Computed values

Q: What does r2SCAN give for Fe2GaB2 (Cmmm)?
A: The volume is 9.1 Å³/atom.